Calculated properties

Compound	Symmetry	Theory	Formation enthalpy [eV atom⁻¹]	lab value
CsBCl4	Pnma	r2SCAN+rVV10	-1.65	CsBCl4 (phase not stated): formation enthalpy = -225 kcal/mol
LaNiP	P63/mmc	r2SCAN	-1.28	-